DFT results

| Formula | Space group | System | Functional | Remark | Result |
|---|---|---|---|---|---|
| tetragonal AlF4K(100) surface | I-4m2, no. 119 | d_slab = 7.3 Å | DFT-PBE | - | calculated energy gap 6.37 eV |
| Sc4InN5 | R-3m | O substituting for N (site 2 of 3), 6.67% O | mBJ | - | calculated widest gap in the density of states around EF 1.605 eV; calculated occupied-unoccupied gap 0.000 eV |
| monoclinic ordered InSe0.5S0.5 | Pm, no. 6 | sheet, layer count 1 | r2SCAN+D3(BJ) | - | VBM depth below vacuum 6.41 eV |
| orthorhombic O8Si2SnZr | Pmmm, no. 47 | - | rigid-ion Morse (force field) | - | atomic volume 10.4 Å³ per atom |
| rhombohedral Ag3AsS3 | R3c, no. 161 | Sb-for-As substitution (SbAs), 1/4 substitution | DFT-PBEsol | - | unit-cell parameter a 10.68 Å; lattice constant c 8.802 Å; average nearest-neighbor distance at the 3-coordinate dopant site 2.491 Å; relative change in mean atomic volume 1.261 % |
| monoclinic Al5In2(100) surface | C2/m, no. 12 | d_slab = 13.4 Å | DFT (LDA) | doubtful | density of states N(E) averaged over approximately EF ± 0.2 eV 0.425 states/eV per atom |
| BiSbSeTe2 | R3m | under +2.4% of biaxial strain in the (0001) plane | PBE+D3(BJ) | - | unit-cell parameter a 4.346 Å; lattice constant c 28.72 Å |
| Ca2AuAgSb4 | P-4m2 | neutral Au vacancy, 32-atom cell, from the pure elements | SevenNet-l3i5 (machine-learned potential) | doubtful: it relaxed to a cell whose proportions differ from the given one's by over 8% | defect formation energy 1.04 eV |